Within r²SCAN+rVV10, the reaction Si-H + H2O → Si-OH + H2 of one molecule with one Si-H bond in hydrogenated amorphous silicon carbonitride (a-SiCN:H, 21 at.% H, Si$_{46}$N$_{32}$C$_{26}$H$_{28}$ cell) (at one 1.48 Å bond picked as typical, with the attacked Si bonded to 1 H, 1 N and 2 C, and the leaving H to 1 Si, in the product) (remark: the glass is a bond-switching model) is found to have a q$_{Bader}$(attacked Si) of 2.95 e and a net Bader charge on the reacting molecule's O of -1.50 e.

the reactant-complex minimum on the gas-phase potential energy surface for WCl$_{5}$ + Si(OCH$_{3}$)(OSiH$_{3}$)$_{3}$ → W(OSi(OSiH$_{3}$)$_{3}$)Cl$_{4}$ + CH$_{3}$Cl (doublet; second reactant: a molecular model of a methoxy group; surface modeled: silica) was studied in ωB97X-D3(BJ), where its r_C–Cl (bond formed during the reaction) equals 3.22 Å and its MBO of the C–Cl bond that forms in the reaction equals 0.00.

the m-HfO$_{2}$($\bar{1}$11)-supported Zn_5 cluster (bare support) (unreacted with the surface) was studied in PBEsol (remark: the same calculation in r2SCAN+rVV10 missed its lab check; the flat form isn't level), where its energy of the heaped or upright form less the flat-lying form equals -0.24 eV.

Within PBEsol + Landauer transport, the Σ41 (910)[001] symmetric tilt grain boundary in bcc W (remark: the same calculation in r2SCAN missed its lab check) is found to have an area-specific resistance of 0.524 fΩ m², an average electron reflection coefficient of 33.5 % and a specific Landauer conductance (per unit area) of 0.6391 ×10¹⁵ S/m².

Within HSE06 on r²SCAN+rVV10 geometries, layered hexagonal (held flat) GaN with Sc on 8.33% of the cation sites (stress-free, one quasi-random Ga44Sc4N48 cell) (remark: this method missed its lab check) is found to have a computed bandgap energy (counting any defect levels) of 2.78 eV.

Within transition-state theory on RPBE//r²SCAN+rVV10, the etch step (*O)SiF3 + H2(g) → *OH + SiHF3(g) (H2 breaking the last Si-O back bond; once the site has reacted with 2 HF) on amorphous SiO$_{2}$ with a surface OH density of 4.1 nm⁻² (at the Si that starts bonded to F at 1.56, F at 1.57, F at 1.57 and O at 1.60 Å, whose 1.60 Å bond breaks, 1.45 nm² cell) (remark: r2SCAN+rVV10 missed its lab check on barriers; one patch of a glass that a learned potential made; one site of one small amorphous model; the surface is metastable, as it has a lower form) is found to have a log10 reaction rate (s⁻¹ per free site, from gas, 1 Torr, 25 °C) of -38.5, a log10 reaction rate (s⁻¹ per free site, from gas, 1 Torr, 250 °C) of -20.3 and a log10 reaction rate (s⁻¹ per free site, from gas, 1 Torr, 600 °C) of -10.7.

Within rev-vdW-DF2 with HSE06 band edges, a N substitutional on Se (NSe) in monoclinic As$_{2}$Se$_{3}$ (space group P2$_{1}$/c) (on the 4e site with 2 As neighbours at a mean 2.41 Å, with the pure elements as reservoirs) (remark: not checked against measurements) is found to have a midgap formation energy of 1.68 eV and a defect charge state q (E$_{F}$ at midgap) of -1 e.

Within r²SCAN ΔSCF on HSE06 geometries, a Si atom (bonded to 1 F at 1.59 Å and 3 C at 1.84 to 1.89 Å; bonded to the added F; 0.4 Å into the 4H-SiC from the interface) at a Si dangling bond (backed by three C) with added F (charge 0; 0.3 Å into the amorphous SiO2 from the interface) in a stack of SiO$_{2}$ on a 4H-SiC(1$\bar{1}$00) substrate (remark: atoms' shifts narrowly missed their lab check; one small model of the interface; the frozen core made Si's shifts 12% too large in test molecules) is found to have a Si 2p core-level shift (CLS) referenced to the average binding energy inside the 4H-SiC with the defect absent of 0.65 eV.

CsCl-type ScAg ((111) top surface, current in that plane and perpendicular to [10-1], single crystal with fully diffuse surfaces) was studied in r²SCAN + a Boltzmann size-effect model (remark: not checked against measurements; its bulk resistivity comes from a calculation that missed its lab check), where its 295 K resistivity of a square nanowire, 5 nm × 5 nm cross-section equals 40.3 μΩ·cm, its 295 K resistivity of a square nanowire, 10 nm × 10 nm cross-section equals 29.0 μΩ·cm and its 295 K resistivity of a square nanowire, 20 nm × 20 nm cross-section equals 23.8 μΩ·cm.

the gas-phase reaction SnH3(OMe) → SnH4 + HCHO was studied in transition-state theory on r²SCAN-D4//PBE0-D3(BJ) (remark: not checked against measurements), where its log10[k∞(200 °C)/s⁻¹] equals -10.8, its log10[k∞(300 °C)/s⁻¹] equals -6.7 and its log10[k∞(400 °C)/s⁻¹] equals -3.7.

Within scalar-relativistic ωB97M-V, an isolated pair of neutral Sb and Pt atoms (lowest electronic state found, relative to the separate atoms) (remark: not checked against measurements; lacks spin-orbit coupling, which matters here) is found to have a V(r = 2 Å) of -0.591 eV and a V(r = 2.2 Å) of -2.466 eV.

An ordered monolayer of the phosphonic acid C4H11O3P (R-PO(OH)2 → RPO3H* + ½ H2, R = butyl) on clean Cu(111) single-crystal surface (5.21 molecules per nm², 2 per cell) was studied in BEEF-vdW on rev-vdW-DF2 geometries (remark: not checked against measurements), where its per-molecule reaction energy ΔE$_{r}$ (from the uncoated surface and gaseous reactant, ΔE$_{r}$ < 0 favorable) equals -0.94 eV and its work function of the bare surface equals 4.99 eV.

Within transition-state theory with Eckart tunneling on PBE0-D3(BJ)//ωB97X-D3(BJ), the gas-phase abstraction Ir(EtCp)(chd) + CH3 → Ir(cyclo[C(CH2CH2)CHCHCHCH])(chd) + CH4 (chd: 1,3-cyclohexadiene) (remark: not checked against measurements) is found to have a log10 rate constant (cm3 molecule-1 s-1, 100 °C, high-P limit) of -18.7, a log10 rate constant (cm3 molecule-1 s-1, 200 °C, high-P limit) of -17.7, a log10 rate constant (cm3 molecule-1 s-1, 300 °C, high-P limit) of -17.0 and a log10 rate constant (cm3 molecule-1 s-1, 400 °C, high-P limit) of -16.5.

AbA/BcB/CaC/AbA/BcB/CaC/AbA-stacked 7-layer MoS$_{2}$ (sites lettered from the bottom, anions in capitals) was studied in r²SCAN+rVV10, where its lattice parameter fixed to that of the isolated monolayer equals 3.171 Å, its electrostatic potential step Δφ across the slab (vacuum above minus below) equals -336.8 mV and its out-of-plane 2D polarization (positive upward) equals -2.982 pC/m.

NH2 adsorbed on Mo(110) precovered with 1.1 C6H6 per nm² (1.75 nm² cell) was studied in rev-vdW-DF2, where its adsorbate net charge from Bader charge analysis equals -0.53 e, its adsorption-induced work function shift Δφ equals -0.15 eV and its harmonic ν$_{max}$ of the adsorbate equals 3396 cm^-1.

Within r²SCAN, an O vacancy in amorphous In-Ga-Zn oxide (In:Ga:Zn = 3:1:1) (mean over sites) (remark: a learned potential made the glass; not checked against measurements) is found to have a lowest one-hop vacancy diffusion barrier, q = +2 of 0.55 eV.

Within ωB97M-V//ωB97X-D3(BJ), gaseous HtBu-amd (name: N,N'-di-tert-butylacetamidine) is found to have a proportion of N 2p character in the vertically ionised molecular orbital of 82 %, a proportion of C 2p character in the vertically ionised molecular orbital of 14 % and a hole-orbital RMS radius (vertical ionisation) of 1.8 Å.

Within RPBE//r²SCAN+rVV10, the removal of one surface atom as TiF4(g) on F-covered TiN(100) at a coverage of 22.4 F atoms/nm², starting from the clean surface (0.71 nm² cell) (remark: not checked against measurements; a rebuilt layer, which a real surface needn't reach; an upper bound; the slab may be too thin) is found to have a removal energy at the easiest site found, with any ligands taken from the surface of 0.93 eV.

Within r²SCAN, Ti$_{2}$CN (space group I4$_{1}$/amd) is found to have a bulk modulus from uniform scaling of the cell at fixed fractional coordinates of 282 GPa.

the aqueous reaction H4F2O3Si3 (SMILES F[Si]1(F)O[SiH2]O[SiH2]O1) + H2O → SiF2(OH)(OSiH2OSiH2OH) (undissociated molecules at 1 mol/L in pure water, no explicit solvent) was studied in DLPNO-CCSD(T)/CBS//B3LYP-D4 plus ωB97M-V/SMD solvation (remark: checked against only a few measurements), where its ΔG at 25 °C equals 5.9 kJ mol⁻¹.

Within HSE06 on r²SCAN geometries, an In atom (neighbours O at 2.04, 2.10, 2.14, 2.16 and 2.20 Å; nearest metal In at 3.15 Å; 4.57 Å from the defect) at an O vacancy holding two H (charge +1; as H2; the missing O was bonded to 2 In, 1 Ga and 1 Zn; nearest metals Zn at 2.2 Å, Ga at 2.3 Å, In at 2.6 Å, In at 2.6 Å and Ga at 3.2 Å) in low-density a-InGaZnO$_{4}$ model with ρ = 4.75 g·cm⁻³ (remark: a learned potential made the glass; this form is never the stable one in HSE06) is found to have a s-orbital spin population in the atom's PAW sphere of 0.001 electrons, a p-orbital spin population in the atom's PAW sphere of 0.001 electrons and a d-orbital spin population in the atom's PAW sphere of 0.000 electrons.

Within HSE06, interstitial fluorine in amorphous indium gallium zinc oxide (In:Ga:Zn = 1:2:1) (at a site where it rests at charge -1 as a fluoride ion, with F bonded to Ga at 2.16 Å, Zn at 2.17 Å, In at 2.31 Å, Fermi level at the conduction band minimum, against ½F2) (remark: a learned potential made the glass; not checked against measurements; one site in one model; includes a lasting rearrangement of the glass) is found to have a formation energy of the defect in the -1 charge state of -2.95 eV.

Within RPBE, the Σ73 (830)[001] symmetric tilt grain boundary in fcc Rh (remark: not checked against measurements) is found to have a work of separation per unit area of 3.12 J/m2.

the fragmentation Ta(NH$_{2}$)(HI)I$_{2}$(a) → Ta(NH$_{2}$)I$_{2}$(a) + HI(a) on (10$\bar{1}$1)-oriented ε-TaN with nitrogen termination was studied in harmonic transition-state theory on r²SCAN+rVV10//rev-vdW-DF2 (remark: the same calculation in rev-vdW-DF2 missed its lab check on barriers; the saddle is mainly another motion than the bond's breaking; further bonds break past the saddle), where its log10 of the forward rate constant in s⁻¹ at 200 °C equals 12.1, its log10 of the forward rate constant in s⁻¹ at 300 °C equals 12.2, its log10 of the forward rate constant in s⁻¹ at 400 °C equals 12.3 and its log10(k$_{rev}$/s⁻¹) at 300 °C, per site at unit coverages equals 6.3.